Calculated properties

Within r²SCAN+rVV10, the nickel aluminum sulfide Ni5AlS2 in I4/mmm, no. 139 is found to have a density of states within about 0.4 eV of the Fermi level of 0.521 states/eV per atom.
the (11-20) ordered AlP0.5As0.25Sb0.25 surface in P3m1, no. 156 (6.0 Å film) was studied in DFT-HSE06, where its calculated band gap equals 1.33 eV.
A 2D sheet of Ga6 Se1 Te5 was studied in DFT-PBEsol (remark: doubtful), where its ionization potential equals 5.04 eV.
The Cu_As^0 defect in calcium copper arsenide CaCuAs in I41md, no. 109 (30-atom cell, from the pure elements) was studied in DFT-PBEsol, where its defect formation energy equals 2.50 eV.
P1 Sc2 Se1 in R-3m, no. 166 was studied in DFT-r2SCAN, where its density of states within about 0.4 eV of the Fermi level equals 0.384 states/eV per atom.
the (100) ordered In0.8Ga0.2P0.6As0.4 surface in Imm2, no. 44 (4.1 Å film) was studied in DFT-PBEsol, where its ionization potential equals 5.33 eV.
A thin film exposing the (10-11) face of Ti4Mo3 intermetallic (about 11 Å thick ({433} on the underlying cubic axes)) was studied in DFT (LDA), where its work function equals 2.89 eV.
Within HSE06+D3(BJ), the V_Al^0 defect (site 1 of 2) in ordered Al0.5Ga0.5N in P3m1, no. 156 (32-atom cell) (remark: doubtful) is found to have a calculated widest gap near the Fermi level of 1.329 eV.
Within DFT-HSE06, the Cl_I defect (2-fold site) in cesium calcium iodide Cs2CaI4 in I4/mmm, no. 139 (1 in 20) is found to have a calculated widest gap near the Fermi level of 4.844 eV and a calculated gap between filled and empty levels of 4.844 eV.
The Pd_Ag^0 defect (site 1 of 3) in Pd2Ag5 intermetallic in C2/m, no. 12 (28-atom cell, Ag-rich) was studied in DFT-r2SCAN, where its defect formation energy equals 0.15 eV.
The (10-10) surface of MgRh2 in P63/mmc (4.4 Å film) was studied in rev-vdW-DF2, where its density of states within about 0.2 eV of the Fermi level equals 1.054 states/eV per atom.
The C_N defect (next to 1 In, 2 Sc and 3 Y) in yttrium scandium indium nitride Y3Sc3In2N8 in P2/m, no. 10 (1 in 16) was studied in SCAN+rVV10 (remark: doubtful: it includes the strain energy of another functional's geometry), where its substitution energy equals 4.14 eV.
A thin film exposing the (110) face of Co2Pt intermetallic (about 7 Å thick ({100} on the underlying cubic axes), with Fe for the outermost Co) was studied in DFT-PBEsol, where its net moment equals 1.65 μB per atom.
ordered Zr0.5Ti0.5Te2 in P2/m, no. 10 was studied in optB86b-vdW, where its density of states within about 0.4 eV of the Fermi level equals 0.476 states/eV per atom.
Ti6InBi intermetallic in Amm2, no. 38 was studied in r²SCAN+SOC, where its density of states within about 0.4 eV of the Fermi level equals 1.193 states/eV per atom.
Within MACE-MPA-0 (machine-learned potential), ordered Zr2.5Ti1.5CoAg3 in I4mm, no. 107 is found to have a volume of 18.1 Å³ per atom.